Calculated properties

Crystal & Case & Theory & Remark & ⁶⁷Zn C_Q [MHz] & Quadrupolar asymmetry \\
\hline
low-density a-InGaZnO$_{4}$ (ρ = 5.24 g/cm³) & Zn atom (bonded to 4 O; 3.45 Å from the defect) at an O vacancy holding two H (charge 0; as two H on metals; the missing O was bonded to 1 In, 1 Ga and 1 Zn; nearest metals Ga at 1.7 Å, Zn at 2.0 Å, In at 2.6 Å, Zn at 3.0 Å and In at 3.6 Å) & r2SCAN & such values missed their lab check; a learned potential made the glass; includes a lasting rearrangement of the glass & 28.7 & 0.70 \\